First-principles data

CdAl4Sb4S (I-4) / DFT-HSE06 / calculated minimum direct band gap: 1.66 eV
triclinic Mg₂B₂O₅ / DFT-HSE06 / calculated minimum direct band gap: 7.24 eV / crystal density: 2.91 g/cm³ / energy relative to competing phases: -11 meV per atom; vs experiment: density = 2.92 g/cm³ (triclinic)
Ga2 S2 Te1 (I4₁md) / DFT-HSE06 / calculated minimum direct band gap: 3.17 eV / calculated fundamental gap including spin–orbit effects: 2.94 eV
Li2 O9 Ti4 (C2/m) / r2SCANh / calculated minimum direct band gap: 4.59 eV / crystal density: 3.14 g/cm³ / energy relative to competing phases: 55 meV per atom
Hg1 In4 P4 S1 (I4̄) / DFT-HSE06 / calculated minimum direct band gap: 1.01 eV
Li8 O6 Si1 (P6₃cm) / DFT-HSE06 / calculated minimum direct band gap: 6.50 eV
HgO2 (Pbca) / DFT-HSE06 / calculated minimum direct band gap: 2.31 eV
Ge1 Si1 Te3 (P2₁/c) / DFT-HSE06 / calculated minimum direct band gap: 1.04 eV